cubic HgPb₃S₄ [Pm3̄m] was studied in PBE (remark: doubtful: it includes the strain energy of another functional's geometry), where its formation energy referenced to the Fm3̄m phases of PbS and HgS equals 20.03 meV/atom.